Q: What does r2SCAN+D3(BJ) give for Ba4RhAsCl2 (P2/m)?
A: The highest zone-centre vibration of the computed cell is 159.5 cm⁻¹.

Task: estimate the r2SCAN-L result for ordered Cs0.5K0.5LiTe (P-3m1) (remark: doubtful: the cell isn't fully relaxed).
Answer: volume 33.3 Å³ per atom

Task: estimate the r²SCAN result for Ti5WCu2 (I4/mmm).
Answer: density 7.441 g/cm³, mean distance to the nearest neighbour 2.696 Å, lattice constant a 4.422 Å, lattice constant c 12.56 Å and mean distance from the Cu site to its 14 nearest neighbours 2.882 Å

Q: What does PBEsol give for ordered Cd0.2Zn0.8Se0.8Te0.2 (Imm2) (at 1 GPa)?
A: The volume is 24.1 Å³ per atom.

Q: What does PET-OMAD-S (machine-learned potential) give for CaMgBiH (P4/nmm)?
A: The volume is 21.3 Å³ per atom.

Q: What does optB88-vdW give for ZrAlSe (P4/nmm)?
A: The volume is 20.0 Å³ per atom.

Task: estimate the HSE06 result for RhAu2Zn3 (P4/mmm).
Answer: theoretical band gap 0.00 eV

Q: What does SevenNet-0 (machine-learned potential) give for VCrNi8 (P4/m) (+1.2% biaxial strain parallel to (001))?
A: The energy relative to the unstrained cell is 1.339 meV/atom and the mean in-plane stress, positive in tension is 1.639 GPa.

Q: What does Stillinger-Weber (force field) give for ordered Hg0.75Zn0.25Te (Pm) (-3.6% axial strain in the [100] direction)?
A: The volume is 31.8 Å³ per atom.

Q: What does PBEsol+DMFT give for YCo2Sn (Fm-3m)?
A: The largest lasting moment of a d shell in the paramagnet is 0.620 μB, the largest instantaneous moment of a d shell is 1.492 μB and the mass enhancement of the quasiparticles is 2.467.

Q: What does HISS give for Pb2ZrTiO6 (Cm) (-4.5% biaxial strain in the (010) plane)?
A: The theoretical smallest direct gap is 3.668 eV, the energy relative to the unstrained cell is 48.51 meV/atom and the mean in-plane stress, positive in tension is -13.56 GPa.

Task: estimate the r²SCAN result for germanium oxide (GeO2) (Ima2) (ε = +2% along [100], all other strain components zero).
Answer: energy relative to the unstrained cell 2.722 meV/atom and uniaxial stress, positive in tension 2.292 GPa